First-principles data

PBEsol on r2SCAN geometries run on dinickel silicide (Pnma, #62), Ti solute, chemical potentials bounded by the elemental phases or spontaneous vacancy formation, competing compounds not considered (remark: not checked against measurements; this route is in doubt) finished: activation energy for interstitial diffusion at equilibrium under Ni-rich conditions, referenced to the most stable site = 5.57 eV, activation energy for interstitial diffusion at equilibrium under Si-rich conditions, referenced to the most stable site = 4.98 eV
optB86b-vdW on r2SCAN geometries run on divanadium nitride (P-31m, #162), Be solute, chemical potentials bounded by the elemental phases or spontaneous vacancy formation, competing compounds not considered (remark: not checked against measurements) finished: activation energy for interstitial diffusion at equilibrium under V-rich conditions, referenced to the most stable site = 2.65 eV, activation energy for interstitial diffusion at equilibrium under N-rich conditions, referenced to the most stable site = 4.05 eV